Simulation summary

WC-type NbN (space group #187), (11-20) face, d_slab = 5.9 Å by PBEsol -> surface energy per unit area 3.17 J m-2
In3GaTe2SeS, 2D slab by PBE -> calculated energy gap 1.27 eV
Ta2NbN3 (space group #189), W on the Nb site (WNb), site fraction 1/6 by PBEsol -> substitution energy E_sub 2.50 eV
rock-salt MnO (space group Fm-3m), (110) surface, 4.7 Å film by PBE (remark: not the ground state) -> surface energy per unit area 1.10 J m-2
Hf3S4Se2 (space group #12), 2D slab, 2L by PBE0@PBE -> calculated energy gap 2.17 eV
GaTeCl, Si substituting for Ga in a sheet, 1 in 12 by LDA (remark: doubtful) -> electron affinity χ 4.80 eV
LiScF4 (space group #12) by PBE -> calculated density 3.080 g/cm^3, mean distance to the closest neighbouring atom 2.124 Å, average distance from Li to its 8 nearest neighbors 2.328 Å
Ge2SbBiSe5 (space group #156), 2D slab, number of layers: 1 by LDA (remark: doubtful) -> ionization potential 5.30 eV
FeNiB2 (space group #38), (010) face, d_slab = 7.0 Å by BLYP (remark: doubtful: it includes the strain energy of another functional's geometry) -> surface energy per unit area 2.21 J m-2
Sb4S3Te3 (space group P-1), neutral S-on-Sb antisite (site 2 of 2), 30-atom cell by LDA -> calculated HOMO-LUMO energy gap ΔEHL 0.000 eV
B2O3 (space group R-3c), sheet, 1 layer by rev-vdW-DF2 -> electron affinity χ 1.96 eV
TiW4 (space group #166), (0001) face, d_slab = 4.6 Å by revPBE -> electronic density of states near the Fermi level (within about 0.2 eV) 1.312 states/eV per atom
ordered Hf0.5Ti0.5C (space group #166) by MACE-MPA-0 (machine-learned potential) -> cell volume per atom 11.5 A^3/atom
ordered Mg0.6Zn0.4O (space group #166), neutral Zn-site vacancy (VZn), 40 atoms per supercell by PW91 -> net μ_spin per cell 1.911 μ_B, highest spin magnetic moment among all atomic sites 0.174 μ_B
Si6CSn3Ge2 (space group #8) by PBEsol -> electronic density of states near the Fermi level (within about 0.4 eV) 0.345 states/eV per atom
Al2TaVO8 (space group #8), neutral O-site vacancy (v(O)) (site 5 of 8), 36 atoms per supercell by HSE06+D3(BJ)-ATM (remark: doubtful) -> calculated largest gap near EF 2.252 eV